First-principles data

Compound	Symmetry	Functional	Volume [Å³ per atom]
AlB<sub>6</sub>As<sub>7</sub>	No. 146	PET-OMat-S (machine-learned potential)	15.2